First-principles data

compound	space group	case	functional	remark	result
aqueous cleavage of the Si-O bond of Si(OCH3)2(CH2OC(O)(CH2CH2CH3))-OCH3 by acid hydrolysis with H3O⁺	-	3 additional explicit water molecules, 1 M etchant, associative mechanism	ωB97M-V/C-PCM//B3LYP-D4	this method missed its lab check; probably too high, as the hydronium must stay beside the bond	Gibbs energy of activation at 25 °C taken as the largest increase from the reactants or any preceding minimum 68.3 kJ mol⁻¹; log₁₀(k_TST/s⁻¹) per bond (25 °C, [etchant] = 1 M) 0.8
the reaction HI* → H* + I* on Si-terminated tetragonal WSi2(112)	-	-	r²SCAN+rVV10//rev-vdW-DF2	the same calculation in rev-vdW-DF2 missed its lab check; the top lies below the separated reactants or products	Ea from the adsorbed reactant -0.03 eV; Ea,app (from the gas-phase reactant) -0.38 eV
gas-phase dissociative ionization e⁻ + La(iPr-fmd)2 → La(iPr-fmd)⁺ (rearranged) + iPr-fmd + 2 e⁻	-	iPr-fmd: N,N'-diisopropylformamidinato	B2GP-PLYP-D3(BJ)//ωB97X-D3(BJ)	not checked against measurements	thermodynamic threshold (T = 0 K) 9.45 eV
cobalt cluster (n = 4) on a monolayer MoSe₂ support	-	no reaction with the surface	rev-vdW-DF2	the same calculation in r2SCAN+rVV10 missed its lab check; rests on an intact structure that is metastable against reacting with the surface	energy of the heaped or upright form less the flat-lying form -1.03 eV
gas-phase reaction AlH3(NEtMe2) + H2O → AlH2(OH)(NEtMe2) + H2	-	-	transition-state theory on r²SCAN-D4//PBE0-D3(BJ)	not checked against measurements; the barrier from the reactants' complex may be much higher	log10(k′/s⁻¹), with k′ the pseudo-first-order rate constant at 100 Pa co-reactant and 200 °C 0.2; log10(k′/s⁻¹), with k′ the pseudo-first-order rate constant at 100 Pa co-reactant and 300 °C 0.6; log10(k′/s⁻¹), with k′ the pseudo-first-order rate constant at 100 Pa co-reactant and 400 °C 0.8
the gas-phase dissociative electron attachment e⁻ + AlCl3(C2H4) → AlCl2(C2H4)⁻ + Cl	-	-	r²SCAN-D4//ωB97X-D3(BJ)	not checked against measurements	thermodynamic threshold (T = 0 K) 2.31 eV
F-terminated amorphous Al₂O₃ (7.2 F nm⁻²)	-	F atom (bonded to Al of the surface) of reacted XeF2 (split into Xe (with no bond to the surface) and 2 × F (on Al)), 0.90 nm⁻² coverage	r²SCAN+rVV10	one small patch, and a learned potential made the glass; the surface is metastable, as it has a lower form; other products may be lower	adsorbate–surface F–Al bond length 1.65 Å; vertical distance above the highest heavy atom of the adsorbate-free surface 0.3 Å
fragmentation of gaseous CF₃CH₂CHF₂⁺ to CHF₂CH₂CF₂⁺ and a neutral F atom	-	parent molecule: 1,1,1,3,3-pentafluoropropane	ωB97M-V//ωB97X-D3(BJ)	not checked against measurements; the ion is at best metastable	dissociation energy D_0 1.34 eV
amorphous 2:1:1 indium-gallium-zinc oxide	-	O atom (bonded to 3 In and 1 Zn; 3.32 Å from the defect) at an O vacancy holding one H (charge +1; as H on metal; the missing O was bonded to 1 Ga and 2 Zn; nearest metals Ga at 1.9 Å, Zn at 2.0 Å, Zn at 2.8 Å, Zn at 3.0 Å and Zn at 3.3 Å)	HSE06 on r²SCAN geometries	such values missed their lab check; a learned potential made the glass	¹⁷O quadrupole coupling C_Q (eQV_zz/h) 4.49 MHz
Si(111), with one H on each top Si atom	-	etch step (*Si)Ge(OH)3 + HCl(g) → *SiH + GeCl(OH)3(g) (HCl breaking the last Ge-Si back bond), 1.15 nm² cell	r²SCAN+rVV10	-	bond length d_Si–H in the product for the bond formed in the reaction 1.50 Å
substitutional N at the O site in amorphous InGaZnO₄	-	on the oxygen site formerly bound to gallium at 1.86 Å, indium at 2.17 Å and zinc at 2.18 and 2.19 Å	HISS	a learned potential made the glass; not checked against measurements, and a related check on crystals missed; one site in one model	ΔE for filling V_O with ½N₂ (q = 0 → -1, EF = E_CBM, negative if favorable) -0.43 eV; ΔE for filling V_O with ½N₂ (q = +2 → -1, EF = E_CBM, negative if favorable) -1.20 eV
nitrogen incorporated in place of oxygen in an amorphous Ga-Zn-O network (Ga-to-Zn ratio of 5 to 1)	-	in place of an O atom that had two Ga neighbors at 1.80 and 1.83 Å and one Zn neighbor at 2.03 Å	DD-PBE0	a learned potential made the glass; not checked against measurements, and a related check on crystals missed; a single hole may be bound too weakly; one site in one model	(+/0) level's depth below the conduction band minimum 2.01 eV; (0/-) level's depth below the conduction band minimum 2.00 eV; (+/0) level relative to the valence band maximum 2.80 eV; (0/-) level relative to the valence band maximum 2.81 eV
single Mo adatom on monolayer h-BN	-	-	rev-vdW-DF2	the same calculation in r2SCAN+rVV10 missed its lab check on metal adatoms	Eb of the adatom relative to the free atom (negative = bound) -0.257 eV
Hf₀.₅Zr₀.₅O₂ in the polar orthorhombic phase (space group Pca2_1, No. 29) with uncompensated V_O on 1.56% of O sites	-	(001) film, equibiaxial strain 0%, one SQS realization, cell contents Hf₁₆Zr₁₆O₆₃	r²SCAN+rVV10	-	V per cation 33.43 Å^3; ⟨δ_polar⟩ of the anions from fluorite sites 0.296 Å; mean in-plane stress (tensile positive) 0.0 GPa
the reaction RuO4* → RuO3* + O* on Ru(0001) precovered with 11.8 H per nm²	-	1.02 nm² cell	harmonic transition-state theory on rev-vdW-DF2	this method missed its lab check on clean surfaces' barriers; may be too fast, as any rise to the separated fragments isn't counted	log₁₀ of the reaction probability per gas-surface collision at 300 °C, without blocking by the layer 0.0
Pt	Fm-3m	interstitial B, most stable site, B next to 6 Pt	r²SCAN	run without spin, though r2SCAN would give the crystal moments	lowest of the three local vibrational mode energies of B (host atoms fixed) 73 meV; intermediate ħω of the three localized B modes in a rigid host lattice 73 meV; highest vibrational mode energy ħω of B (host atoms fixed) 73 meV
vacancy-compensated Pb-doped Pca2₁ HfO₂, Pb on 3.12% of cation sites and vacancies on 1.56% of O sites	-	fully relaxed Hf₃₁PbO₆₃ supercell, one special quasi-random structure	HSE	-	average low-frequency dielectric constant at constant strain 21.4; long-axis (a) static dielectric constant, strain-clamped 19.2; ε22(0), electronic plus ionic, at fixed strain 22.4; εc at fixed strain (static, polar axis) 22.6
the reaction CHNH2* → CNH2* + H* on Ni/Si-terminated NiSi(010) (axes b < a < c)	-	-	RPBE//rev-vdW-DF2	-	Ea from the adsorbed reactant 1.14 eV
Sc(CH3NC(CH3)NCH2)Cp2 adsorbed on Sc/Si-terminated ScSi(010) (axes c < a < b)	-	-	rev-vdW-DF2	the program warned about an electronic state	net QTAIM charge on the adsorbate -1.30 e; ΔΦ_ads at an area of 1.6 nm² per adsorbate -0.11 eV; ω_max of the adsorbate (harmonic) 3205 1/cm
layered hexagonal (held flat) GaN with Gd on 8.33% of the cation sites	-	clamped to the wurtzite phase's (0001) plane at +1% biaxial strain, one quasi-random Ga44Gd4N48 cell	r²SCAN+rVV10	not checked against measurements	a 3.267 Å; lattice constant c 5.014 Å
Cu (copper)	#225	substitutional Ta (Cu site) at the 1/2⟨110⟩ dislocation of 60° character, 1/2⟨110⟩(111) slip system, dislocation line along ⟨110⟩, one defect every 7.6 Å along the dislocation	GGA-PBEsol	-	shortest interatomic distance to Ta in the bulk crystal 2.55 Å; Lowdin charge of Ta, bulk -0.63 e
Sn-doped antipolar orthorhombic Pbca HfO₂ with 37.5% of the cation sites occupied by Sn	-	fully relaxed Hf₂₀Sn₁₂O₆₄ supercell, one special quasi-random structure	r²SCAN+rVV10	not checked against measurements; the monoclinic phase is strongly distorted	energy relative to the m-phase 43.5 meV per formula unit
hexagonal ZnO (P63mc) with Ca substituting for 2.78% of the Zn atoms (1.2×10²¹ cm⁻³)	-	non-SOC calculation, ordered array of neutral impurities, host at its undoped r2SCAN lattice constants	LAK on r²SCAN geometries	not checked against measurements	valence-band shift ΔEv relative to the undoped crystal, aligned at the host cores -0.007 eV; unfolded spectral weight of the valence band maximum 96 %; percentage contribution of calcium to the valence band maximum (VBM) 0.2 %; dopant-induced CB edge shift (host-core reference) 0.079 eV; spectral weight retained by the conduction band edge 96 %; Ca character of the CBM 0.6 %
O DB (two Al backbonds) + H near the a-Al₂O₃/ML-MoS₂ interface	-	a-Al₂O₃ side of interface 2, d = 2.1 Å	HSE06+D3(BJ)	one site in one model; shallow levels aren't counted; a lower structure may be missing	stable charge state across the band gap of monolayer MoS₂ 0.00 e
gas-phase reaction between SiCl(CH₃)₃ and atomic H yielding SiCl(CH₂)(CH₃)₂ and H₂ by abstraction	-	-	CCSD(T)//ωB97X-D3(BJ)	the same calculation in ωB97M-V missed its lab check on activation energies	enthalpic barrier at 298 K from infinitely separated reactants along the doublet reaction path 38.9 kJ mol⁻¹
GaN(0001) with 0.75 ML NH₂ and 0.25 ML NH₃ on the top-layer Ga atoms	-	band of the wag of NH2 bonded to Ga (mixed with the torsion of NH3 bonded to Ga; the 2nd highest in wavenumber of 3 such; 3 modes per cell), in-plane cell area of 1.0 nm²	rev-vdW-DF2	the slab has an unscreened polarization field	intensity-weighted harmonic frequency ΣI_iω_i/ΣI_i 637 1/cm
Ti₂TlC	#194	relaxed using the r2SCAN functional	HSE06 + Boltzmann transport with a constant relaxation time	the same calculation in r2SCAN missed its lab check on Hall coefficients for a constant mean free path; so anisotropic that a polycrystal's value can lie far from the mean	weak-field ordinary Hall coefficient at 295 K with the magnetic field along the a axis -1.42 ×10⁻¹⁰ m³/C; ordinary part of the weak-field Hall coefficient at 295 K for H//c (RH < 0 if electron-like) 2.22 ×10⁻¹⁰ m³/C; ordinary Hall effect (OHE) coefficient averaged over orientations at 295 K (weak field, negative for electrons) -0.207 ×10⁻¹⁰ m³/C
Au (gold)	#225	hop of a single Nb impurity into an adjacent Au vacancy, hop length 2.92 Å, hop vector (0, 0.5, 0.5) in units of the lattice vectors a, b, c	r²SCAN	not checked against measurements; sensitive to the k-points; not relaxed in its magnetic state; may depend on the cell's size	forward hop barrier 1.06 eV
bixbyite indium(III) oxide	#206	interstitial F atom (Fᵢ), charge 0, spin 1/2, about C1 symmetry, nucleus: In with 6 O at 2.12 to 2.27 Å, 2.27 Å from the atom with the most spin	HSE	the isotropic part lacks core polarization	¹¹⁵In isotropic hyperfine constant -59.5 MHz; anisotropic ¹¹⁵In hyperfine interaction constant b (A∥ = a + 2b) -2.03 MHz
C at the coincidence interface of Ir(111) with O-terminated α-quartz SiO2(0001)	-	one solute atom per 0.83 nm², matched at 13:4 surface cells, rotated by 13.9°, SiO2 strained by -0.4% and -0.4%	r²SCAN	not checked against measurements; an idealized interface, with no sites tried inside the SiO2; the partner has distorted; a lower, rearranged form isn't counted	lowest segregation energy, referenced to an interstitial site in bulk Ir (negative values favour segregation) -2.32 eV
amorphous 5:1:6 indium-gallium-zinc oxide	-	hydroxyl's H at interstitial H (charge +1)	LAK on r²SCAN geometries	such values missed their lab check, which had only other elements; a learned potential made the glass; some sites include a lasting rearrangement of the glass	mean magnitude of the ²H quadrupolar coupling constant C_Q over 16 sites 0.248 MHz; minimum magnitude of the ²H quadrupolar coupling constant C_Q over 16 sites 0.158 MHz; ²H C_Q magnitude (max. of 16 sites) 0.305 MHz; 1σ scatter of absolute ²H C_Q values over 16 sites 0.047 MHz; average absolute value of C_Q(²H) across the 8 O–H sites whose O has 2 In and 1 Zn bonded neighbors 0.248 MHz; average absolute value of C_Q(²H) across the 5 O–H sites whose O has 1 In and 2 Zn bonded neighbors 0.239 MHz
α-cristobalite SiO2(101) with 4.9 Si-CH3 per nm²	-	recoil ejection of CH3 from the surface, T = 0 K, supercell area 1.63 nm², outward normal recoil of the whole CH₃ species, with its C atom 0.70 Å deeper than the topmost atom and 1 C–Si bond to the surface	RPBE on r²SCAN geometries	not checked against measurements	unrelaxed removal energy of neutral CH₃ (all atoms fixed) 4.21 eV